Simulation summary

When atomic H adsorbed on Ge(100)-(2×1), with one OH and one H on each dimer, and every OH on the same side of the row (coverage 0.78 per nm², reacted: OH2 (with OH from the surface, unbound)) is calculated with RPBE-D3//r2SCAN+rVV10 (remark: not checked against measurements; other products may be lower), the reactive chemisorption energy, gas-phase reference (negative = exothermic) is -1.94 eV.

When SiGe (F-43m) with Ga on 3.12% of the Ge sites (7.3×10²⁰ cm⁻³) (ordered alloy, periodic array of neutral dopants, at the undoped r2SCAN lattice, no spin-orbit coupling) is calculated with DFT-r2SCAN (remark: not checked against measurements), the shift of the valence band maximum on doping, referenced to the host atomic cores is 0.103 eV, the Bloch character retained by the valence band edge is 97 %, the gallium character of the valence band edge is 3.6 %, the conduction-band shift ΔE_c relative to the undoped crystal, aligned at the host cores is 0.055 eV, the Bloch character retained by the conduction band edge is 99 % and the Ga character at the bottom of the conduction band is 1.0 %.

When a Si•(Si₂Ge) dangling bond near the HfO2/SiO2/Si0.75Ge0.25(001) interface with the Si0.75Ge0.25 held to the Si in-plane lattice (0.4 Å into the Si0.75Ge0.25 from interface 1, the upper (001) face of Si0.75Ge0.25 against SiO2, total charge 0, reaction: Si• + H2 → Si-H + H) is calculated with DFT-HSE06 (remark: one path at one site in one model; the released atom ends up bonded, not free; this method missed its lab check), the activation energy of the forward reaction is 1.36 eV.

We ran r2SCAN on r2SCAN+rVV10 geometries on an O atom (bonded to Mo, and to Hf of the surface) of intact adsorbed MoO2Cl2 on clean monoclinic HfO2(-111) surface (adsorbate coverage of 0.76 per nm²) and found that its Bader atomic charge q(O) in the electronic ground state is -0.98 e, its q_Bader(O) with the core hole (hole charge included) is -0.65 e and its gain in QTAIM electron population of the adsorbate due to the core hole (exaggerates the charge transfer) is 0.35.

We ran r2SCAN+rVV10 on V adatom on pristine freestanding monolayer h-BN (remark: this method missed its lab check) and found that its maximum binding energy over all sites, relative to the free atom (positive = bound) is 0.67 eV, its transition-state energy relative to the isolated atom, for passage through the sheet is 4.37 eV, its energy of the V atom at its global minimum site, bulk V as reference is 4.25 eV and its saddle-point energy for V permeation through the sheet, relative to bulk V is 9.28 eV.

We ran RPBE//r2SCAN+rVV10 on the reaction GeH2* → GeH* + H* (decomposition of an adsorbed fragment; the group's H moves to a surface Si atom that is bonded to its site) bridging neighbouring atoms of two dimers in one row (Si and Si) on otherwise clean Si(001)-2×1 (2.36 nm² cell) (remark: not checked against measurements; a state with two lone dangling bonds may have a lower, spin-polarized form) and found that its reaction energy ΔE is -0.26 eV.

When a pair of neutral Si and P atoms in vacuum (lowest electronic state found, unrestricted calculation) is calculated with scalar-relativistic CCSD(T) (remark: unlike r2SCAN's), the net number of unpaired spins at a separation of 0.3 Å is 3.

We ran r2SCAN+rVV10 on a C atom (in C14H17Ru; bonded to 3 C and Ru; C-C 1.43 to 1.50 Å, C-Ru 2.17 Å) of the adsorbed product of the step Ru(EtCp)2 → C14H17Ru* + H* (Ru(EtCp)2 dissociates at a C-H bond of an ethyl's CH3) on bare (0001)-oriented ruthenium surface (adsorbate coverage of 0.99 per nm²) (remark: the product may have lower forms) and found that its height above the topmost non-hydrogen atom of the adsorbate-free surface is 5.8 angstrom.

When Ti_Se in free-standing monolayer 1T-PtSe2 is calculated with rev-vdW-DF2 (remark: depends on the cell's size; the same atoms are lower as another defect; a lower bound, as the guest's own compounds aren't counted; not checked against measurements), the defect formation energy in the neutral charge state, Pt-rich limit, hcp Ti reference is 0.26 eV and the defect formation energy in the neutral charge state, Se-rich limit, hcp Ti reference is 0.70 eV.

When the gas-phase dissociative electron attachment e⁻ + AlMe2(OtBu) → AlMe(OtBu) + CH3⁻ is calculated with PBE0-D3(BJ)//ωB97X-D3(BJ) (remark: not checked against measurements), the thermochemical reaction threshold ΔE(0 K) is 3.44 eV.

When splitting of Mo(C2H5)Cl3* into co-products MoCl3* and C2H5* on the (110) face of molybdenum is calculated with rev-vdW-DF2 (remark: this method puts whole depositions too far uphill; a bond is so stretched that an adsorbate may be little more than its pieces), the ΔE_rxn (species adsorbed separately) is 0.22 eV.

We ran DFT-r2SCAN on wurtzite AlN containing 4.17 at.% lutetium relative to total cations (σ = 0, single SQS configuration, Al46Lu2N48) (remark: the same calculation in r2SCAN+rVV10 missed its lab check) and found that its ε_∞ perpendicular to c is 4.29 and its high-frequency dielectric constant parallel to the c axis is 4.47.

We ran RPBE ΔSCF on r2SCAN+rVV10 geometries on an F atom (bonded to W) of intact adsorbed WF6 on bare (110) face of RuAl (adsorbate coverage of 1.00 per nm²) (remark: not checked against measurements; partly dissociated, with a bond stretched by over 18%; at best metastable, as a reacted form is lower) and found that its F 1s CLS vs. W-bonded F in gas-phase WF6 (WF of the adsorbate-free surface added) is -4.90 eV.

We ran RPBE ΔSCF on r2SCAN+rVV10 geometries on a surface W atom (bonded to 10 W, and to Cl and Ti of the adsorbate; level with the adsorbate-free surface's top heavy atom; one of 4 alike) beside reacted TiCl4 (split into Cl2Ti (on W) and 2 × Cl (on W)) on bare W(110) (coverage 0.88 per nm²) (remark: its lab check passed, but had no case like this; other products may be lower) and found that its W 4f7/2 core-level binding energy relative to E_F (calibrated against one experimental peak) is 31.12 eV and its XPS chemical shift of W 4f7/2 from the substrate component is -0.27 eV.

We ran DFT-r2SCAN on O-vacancy defect near the interface of an amorphous HfO2 film on amorphous In2O3 (0.6 Å into the amorphous In2O3 from interface 1, total charge +1, reaction: H in the O vacancy → the vacancy + H on a nearby anion) (remark: one path at one site in one model; the products have a lower arrangement; only H's modes are counted; not checked against measurements) and found that its zero-point energy of the transition state minus that of the reactant state, with hydrogen is -0.069 eV, its zero-point vibrational energy (ZPVE) correction to the forward barrier height, deuterium case is -0.049 eV, its ZPVE correction to the reverse reaction barrier with H is -0.191 eV, its ΔE_ZPE,rev (D) is -0.135 eV, its ΔE_ZPE (reaction, H) is 0.122 eV and its reaction-energy shift from zero-point motion for ²H is 0.087 eV.

We ran CCSD(T)//PBE0-D3(BJ) on the gas-phase reaction ZrCpH3 → ZrCpH2 + H (remark: not checked against measurements) and found that its DH_298 (bond dissociation enthalpy) is 309.9 kJ mol⁻¹.

We ran PBEsol on HSE06 geometries on a substitutional Ir impurity at the Ga site in InGaZnO4 in P2/m (Ga and Zn ordered in rows, charge +3, spin 1/2, about Cs symmetry, nucleus: In with 6 O at 2.12 to 2.31 Å, 3.71 Å from the atom with the most spin, mean of 2 alike) and found that its spin density integrated over the atom's Voronoi cell is 0.003 electrons.

When the reaction CuO(dmap)* → CuO* + dmap* on Cu(111) (dmap: 1-dimethylamino-2-propoxide) is calculated with r2SCAN+rVV10//rev-vdW-DF2 (remark: this method puts whole depositions too far uphill), the ΔE_rxn (species adsorbed separately) is 0.58 eV.

We ran optB88-vdW//rev-vdW-DF2 on the reaction Al(CH3)(Cp)* → Al(CH3)* + (Cp)* on Al/Sc-terminated Al3Sc(111) (remark: the same calculation in rev-vdW-DF2 missed its lab check) and found that its intrinsic activation energy of the surface step, from the adsorbed reactant is 0.17 eV.

We ran DFT-HSE06 on substitutional F on the O site in amorphous In-Ga-O (In:Ga = 1:2) (at an O site with original Ga–O bond lengths of 1.86, 1.87 and 2.06 Å) (remark: a learned potential made the glass; not checked against measurements; one site in one model; includes a lasting rearrangement of the glass) and found that its trap depth E_c − E_t (1+/1−) is -0.98 eV.

We ran rev-vdW-DF2 on clean NiSi(010) with adsorbed SOCl2, face indexed in Pnma with b the shortest axis (coverage 0.89 × 10¹⁴ cm⁻², molecular state) (remark: not checked against measurements; may include a relaxation of the slab itself; the thin slab distorts; the surface is metastable, as it has a lower form; at best metastable, as a reacted form is lower in r2SCAN+rVV10) and found that its energy of adsorption, negative when adsorption is favorable is -3.43 eV.

When the silyl-transfer reaction BCl3 + Si2H6 → BCl2SiH3 + SiH3Cl in the gas phase is calculated with ωB97M-V//ωB97X-D3(BJ) (remark: not checked against measurements), the 298 K activation enthalpy for the singlet channel measured from the separated-reactant asymptote is 149.0 kJ mol⁻¹.

We ran optB88-vdW//rev-vdW-DF2 on θ-CuAl2(001), Al-terminated: cyclo[CH2CHCHCHCHCHCHCH]* → cyclo[CCHCH2CHCHCHCHCH]* + H* (remark: the same calculation in rev-vdW-DF2 missed its lab check; the surface itself rearranges) and found that its intrinsic activation energy of the surface step, from the adsorbed reactant is 1.63 eV.

When the mean line of the regular Al atoms inside the amorphous Al2O3 in a stack of Al2O3-covered Si(001) is calculated with PBEsol on HSE06 geometries (remark: one small model of the interface; the frozen core made Al's shifts 12% off in test molecules), the standard deviation of the site-resolved initial-state Al 2p XPS shifts is 0.45 eV.